Simulation summary

Heusler TiNi2Ga (110) in Fm-3m, cubic, 8.2 Å slab / r2SCAN / mean density of states in a window of roughly ±0.2 eV centred on EF: 0.654 states/eV per atom
In2Ga2AlSb5 in I-4m2, tetragonal / PBEsol / polycrystalline shear modulus in the Voigt-Reuss-Hill approximation: 25.24 GPa / E_Hill: 64.32 GPa / second-order elastic constant C11: 85.62 GPa / second-order elastic constant C12: 21.26 GPa / second-order elastic constant C13: 35.91 GPa / second-order elastic constant C33: 69.90 GPa
BeZn2Se3 in P3m1 / PET-OMAD-S+D3(BJ) (machine-learned potential) / K0: 72 GPa
PtAuMgAg in P2/m, monoclinic / WC (remark: doubtful: it includes the strain energy of another functional's geometry) / formation energy referenced to the R-3m phases of PtAuAg2 and PtAuMg2: -73.55 meV per atom
YTaGe in I4/mmm, tetragonal, neutral Ta(i), pure-element reservoirs, 30-atom supercell / PET-OMAD-S (machine-learned potential) / defect formation energy: 4.7 eV
Sr4Pd5Zn3 in P-6m2, hexagonal, Cu(Pd) (site 2 of 4), 1 of 15 replaced / r2SCAN / mean density of states in a window of roughly ±0.4 eV centred on EF: 0.399 states/eV per atom
Ca2FeN2 in C2/m, monoclinic, S(N) (next to 2 Fe), 1 of 12 replaced / optB88-vdW (remark: not the ground state; doubtful: the result may owe much to the strain of another method's geometry) / mean density of states in a window of roughly ±0.4 eV centred on EF: 0.431 states/eV per atom / DOS spin polarization near EF: -12.81 % / largest atomic spin magnetic moment: 1.762 Bohr magnetons
scandium(III) telluride in Fddd, orthorhombic / r2SCAN / calculated lowest direct band-gap energy E_dir: 0.351 eV
Rb2LiCrBr6 (10-10) in P-3m1, trigonal, 18.9 Å slab / r2SCAN / ionisation energy: 6.0 eV
Sn4Ge4SeSTe6 in Cm / r2SCAN+rVV10 / average nearest-neighbor distance for sulfur atoms: 2.373 Å / average nearest-neighbor distance for selenium atoms: 2.509 Å
Mn2Fe4CoNi2Pd3 in Pmm2 / PET-OMat-S (machine-learned potential) / E_f: 0.0 eV atom⁻¹
CV2 in P-3m1 / SCAN+rVV10 / mean density of states in a window of roughly ±0.4 eV centred on EF: 0.529 states/eV per atom
Au2Cu2AlIn3Te8 in C2, monoclinic / CAM-B3LYP / calculated energy gap: 3.1 eV
SrCrNiP2 in I-4m2, tetragonal, Co(Cr), 1 of 5 replaced / HSE06 / mean density of states in a window of roughly ±0.4 eV centred on EF: 0.305 states/eV per atom
Ru2NiB2 in P4/mbm, tetragonal / optB88-vdW / mean density of states in a window of roughly ±0.4 eV centred on EF: 0.660 states/eV per atom
HfZr4Zn in P4/mmm / PBEsol / K0: 102 GPa